DFT-PBE gives a neutral silicon vacancy (site 1 of 2) in ordered Ge0.25Si0.75O2 (space group Immm, #71) (36-atom cell, chemical potentials of the pure elements) an E_form of 13.3 eV.
DFT (r2SCAN) predicts that the (100) theta-Al2Cu surface (9.0 Å thick layer) has a mean distance to the closest neighbouring atom of 2.464 angstrom, a film thickness measured between the outermost atomic centers of 7.271 angstrom and a shortest interatomic distance of 2.406 angstrom.
DFT-PBEsol gives Mg3ZnS4 (space group P-43m) a formation energy of -1.3 eV atom⁻¹.
DFT-PBE gives the (11-20) TaAl surface (space group P-6m2, #187) (5.9 Å thick layer) a density of states within about 0.2 eV of the Fermi energy of 0.734 states/eV per atom.
PBE+D3(BJ) predicts that a freestanding sheet of Zr2TiSnN4Cl4 (space group Fmm2, #42) (number of layers: 2) has an energy of cleavage of 0.2 J m-2.
DFT-PBEsol predicts that the (010) HfMoAs2 surface (space group Imm2, #44) (3.5 Å thick layer) has a surface energy σ of 1.8 J m-2.
DFT-PBE predicts that the (100) orthorhombic dinickel silicide surface (9.8 Å thick layer) has a computed E_gap of 0.0 eV. As measured, bulk Ni2Si (Pnma) has a band gap of 0 eV (metallic, no gap).
revPBE+D3(BJ) predicts that substitutional chlorine on the sulfur site in ordered Hg0.5Cd0.5S0.5Te0.5 (space group P-4m2, #115) (on 1 of 8 sublattice sites) (remark: doubtful: it includes the strain energy of another functional's geometry) has an energy of substitution of 0.0 eV.
MS2 predicts that a freestanding sheet of Zr3Se2S4 (remark: doubtful) has a m_e* of 0.50 m0.
PW91 gives a neutral In vacancy in InGaTe2 (space group R-3m) (28-atom cell, from the pure elements) (remark: doubtful: it includes the strain energy of another functional's geometry) an E_form of 0.3 eV.
DFT-PBE predicts that the (001) surface of CaGe (space group Cmcm) (7.9 Å film) has a density of states within about 0.2 eV of the Fermi energy of 0.442 states/eV per atom.
HSE06+D3(BJ) predicts that the (0001) surface of In2S3 (space group R-3c) (8.8 Å film) has a computed smallest valence-to-conduction band gap at the same k-point of 2.776 eV. In the lab, bulk In2S3 (β, I41/amd) shows a smallest direct gap of 2.03 eV (300 K, optical).
DFT (LDA) gives substitutional silicon on the arsenic site in CdGePAs (space group R3m, #160) (on 1 of 7 sublattice sites) a density of states within about 0.4 eV of the Fermi energy of 0.360 states/eV per atom.
PBEsol+U predicts that AgBiCrMoO8 (space group I-4, #82) has a mean atomic volume of 13 Å3/atom.
DFT (LDA) predicts that the (010) rhodium monosilicide surface (space group P2_1/c, #14) (6.9 Å thick layer) has a density of states within about 0.2 eV of the Fermi energy of 0.317 states/eV per atom.
MACE-MPA-0 (machine-learned potential) gives orthorhombic GeS (space group Pnma) (remark: doubtful: it includes the strain energy of another functional's geometry) a formation energy of -0.3 eV atom⁻¹. In the lab, it shows a formation enthalpy of -69 kJ/mol (orthorhombic).
DFT-PBEsol predicts that the (10-10) surface of 6H-ZnS (space group P63mc) (10.9 Å film) has an ionisation energy of 5.1 eV. Experiment gives ZnS (phase not stated) an ionisation energy of 7.5 eV.
SevenNet-0 (machine-learned potential) gives a neutral selenium vacancy (4-fold site) in BaFe2Se3 (space group Cmcm, #63) (24-atom cell, chemical potentials of the pure elements) (remark: doubtful: it relaxed to a cell whose proportions differ from the given one's by over 8%) an E_form of 2.0 eV.
DFT (r2SCAN) predicts that In substituting for Ag in AgCuAl3 (space group P3m1) (1 in 6) has a density of states within about 0.4 eV of the Fermi energy of 0.288 states/eV per atom.
DFT-PBEsol gives a neutral Sb-on-In antisite (next to 3 P and 1 Sb) in In3GaP3Sb (space group Pm) (32-atom cell, from the pure elements) an E_form of 1.6 eV.
SevenNet-l3i5 (machine-learned potential) gives Sc substituting for Nb in TaNbC (space group P3m1) (1 in 9) an energy of substitution of 0.0 eV.
DFT-PBEsol predicts that the (100) GaAl2P2N surface (space group Imm2, #44) (5.4 Å thick layer) has an electron affinity (EA) of 4.9 eV.
DFT-PBEsol predicts that ordered Sc3Ga0.5Al0.5C (space group P4/mmm, #123) (remark: doubtful: the average over energy may be far from the value at the Fermi level itself, and can even change the other way) has a density of states within about 0.4 eV of the Fermi energy of 0.345 states/eV per atom.
PBE+D3(BJ) gives a sheet of Au2WS4 (space group P-42m) (3 layers) an energy of cleavage of 0.4 J m-2.
DFT-PBE gives Si substituting for N in wurtzite InN (space group P63mc) (12.5% Si) a computed E_gap (HOMO-LUMO) of 0.000 eV.
DFT-PBE gives the (100) NbReSi4 surface (space group C2/m, #12) (11.9 Å thick layer) a density of states within about 0.2 eV of the Fermi energy of 0.486 states/eV per atom.
PBE+rVV10L predicts that NbSnS2 (space group P6_3/mmc, #194) (remark: doubtful) has a density of states within about 0.4 eV of the Fermi energy of 0.319 states/eV per atom.
DFT (r2SCAN) gives the (010) Zr3WRu2Si3 surface (space group Amm2, #38) (5.9 Å thick layer) (remark: doubtful: it includes the strain energy of another functional's geometry) a surface energy σ of 2.6 J m-2.
DFT (r2SCAN) gives the (11-20) surface of MgHgSe2 (space group R3m) (6.4 Å film) an electron affinity (EA) of 4.1 eV.
HSE06@PBE predicts that the (010) BAlN2 surface (space group Pmn2_1, #31) (20.2 Å thick layer) (remark: doubtful: the step to a band edge, which was taken from another method's bands, may not hold here) has an electron affinity (EA) of 4.5 eV.
PBEsol+D3(BJ) gives the (100) Ga2AlAs3 surface (space group Imm2, #44) (10.2 Å thick layer) an ionisation energy of 5.1 eV.
DFT-PBE predicts that the (010) C54 titanium disilicide surface (8.2 Å thick layer) (remark: doubtful: it includes the strain energy of another functional's geometry) has a surface energy σ of 1.9 J m-2.